First-principles data

Within HSE06+D3(BJ), $\mathrm{Sb_{W}}$ in NbW$_2$MoS$_8$ [Imm2] (1 in 4) (remark: doubtful: it includes the strain energy of another functional's geometry) is found to have a substitution energy E$_{sub}$ of 5.51 eV. Within LDA, Ni substituting for V in Ti2VCN2 [I4/mmm] (1 in 5) (remark: doubtful: it includes the strain energy of another functional's geometry) is found to have a substitution energy E$_{sub}$ of 3.63 eV. Within LDA, La substituting for Y (site 3 of 3) in MgY2Zn3 [P-3m1] (1 in 12) (remark: doubtful: it includes the strain energy of another functional's geometry) is found to have a substitution energy E$_{sub}$ of 0.34 eV. Within r²SCAN, $\mathrm{Mo_{Ta}}$ in monoclinic lanthanum tantalate (1 in 4) is found to have a substitution energy E$_{sub}$ of 4.01 eV. $\mathrm{Mo_{Al}}$ in γ-titanium aluminide [P4/mmm] (1 in 16) was studied in BEEF-vdW (remark: doubtful: it includes the strain energy of another functional's geometry), where its substitution energy E$_{sub}$ equals 0.69 eV. $\mathrm{B_{Al}}$ in Sc$_3$InAl$_2$N$_6$ [Pmmm] (1 in 8) was studied in HSE06 (remark: doubtful: it includes the strain energy of another functional's geometry), where its substitution energy E$_{sub}$ equals 2.84 eV. Zr substituting for Zn in wurtzite ZnS [P63mc] (1 in 18) was studied in AM05 (remark: doubtful: it includes the strain energy of another functional's geometry), where its substitution energy E$_{sub}$ equals 1.29 eV. Within optB88-vdW, $\mathrm{Sc_{Ta}}$ in Ta$_2$VRh [P4$_2$/mmc] (1 in 16) (remark: doubtful: it includes the strain energy of another functional's geometry) is found to have a substitution energy E$_{sub}$ of 0.15 eV. Within r²SCAN, $\mathrm{Ni_{Nb}}$ in 1T-niobium diselenide (1 in 9) (remark: doubtful: it includes the strain energy of another functional's geometry) is found to have a substitution energy E$_{sub}$ of 2.38 eV. $\mathrm{Li_{Ca}}$ in CaV$_2$O$_5$ [P2$_1$/m] (1 in 4) was studied in r²SCAN+rVV10, where its substitution energy E$_{sub}$ equals 3.18 eV. Within PET-OMAD-S (machine-learned potential), $\mathrm{P_{N}}$ (site 1 of 4) in InAl$_2$N$_2$As [Cm] (1 in 12) is found to have a substitution energy E$_{sub}$ of 0.76 eV. $\mathrm{Pd_{Cu}}$ in BaNiCu$_2$ [R$\bar{3}$m] (1 in 16) was studied in PET-OMat-S (machine-learned potential), where its substitution energy E$_{sub}$ equals -0.67 eV. Within PET-OMat-S (machine-learned potential), Cd substituting for Pd in Sc3Pd2Zn7 [C2/m] (1 in 6) is found to have a substitution energy E$_{sub}$ of 0.99 eV. $\mathrm{Pt_{Ni}}$ in D011 nickel trialuminide (1 in 8) was studied in r²SCAN, where its substitution energy E$_{sub}$ equals -1.03 eV. Within r²SCAN, $\mathrm{Zr_{V}}$ in TiVCl$_6$ [C2/m] (1 in 4) (remark: doubtful: it includes the strain energy of another functional's geometry) is found to have a substitution energy E$_{sub}$ of -2.00 eV. $\mathrm{Nb_{Mo}}$ in WMo$_2$Cr [P4/mmm] (1 in 16) was studied in rev-vdW-DF2 (remark: doubtful: it includes the strain energy of another functional's geometry), where its substitution energy E$_{sub}$ equals -0.21 eV.